Compound	Symmetry	Method	Result
LaAu3Si	I4mm	r2SCAN	worst-axis ρ_0λ 14.4 ×10⁻¹⁶ Ω m²
tetragonal Ni6SiTe2	I4mm, no. 107	r2SCAN	worst-axis ρ_0λ 42.4 ×10⁻¹⁶ Ω m²; transport spin polarization P_t 14 %
Mg2IrIn	P4/mmm	r2SCAN	worst-axis ρ_0λ 14.3 ×10⁻¹⁶ Ω m²
tetragonal Cr2Rh3	I4/mmm, no. 139	r2SCAN	worst-axis ρ_0λ 15.4 ×10⁻¹⁶ Ω m²
CaAgSn2	I4/mmm	r2SCAN	worst-axis ρ_0λ 24.7 ×10⁻¹⁶ Ω m²
Mg5Ga12Al2	C2/m	r2SCAN	worst-axis ρ_0λ 20.2 ×10⁻¹⁶ Ω m²
monoclinic BiIrO6Sr2	P21/c, no. 14	r2SCAN	worst-axis ρ_0λ 72.1 ×10⁻¹⁶ Ω m²
Y3Ni7Si4	C2/m	r2SCAN	worst-axis ρ_0λ 32.2 ×10⁻¹⁶ Ω m²
AcPa9O20	P-1	r2SCAN	worst-axis ρ_0λ 817 ×10⁻¹⁶ Ω m²; transport spin polarization P_t 100 %
Zr7Co2Se2	Imm2	r2SCAN	worst-axis ρ_0λ 52.3 ×10⁻¹⁶ Ω m²
orthorhombic CuGa2LaSi	Imm2, no. 44	r2SCAN	worst-axis ρ_0λ 36.2 ×10⁻¹⁶ Ω m²
monoclinic Au2Ca6P	P21/c, no. 14	r2SCAN	worst-axis ρ_0λ 52.7 ×10⁻¹⁶ Ω m²
monoclinic AuSnSr	C2/m, no. 12	r2SCAN	worst-axis ρ_0λ 33.8 ×10⁻¹⁶ Ω m²
Ag8ZnAl4	C2/m	r2SCAN	worst-axis ρ_0λ 12.6 ×10⁻¹⁶ Ω m²
Ca2Au3Zn4Ga	P-4m2	r2SCAN	worst-axis ρ_0λ 29.0 ×10⁻¹⁶ Ω m²
monoclinic BiRhY4	P21/m, no. 11	r2SCAN	worst-axis ρ_0λ 42.2 ×10⁻¹⁶ Ω m²; transport spin polarization P_t -1 %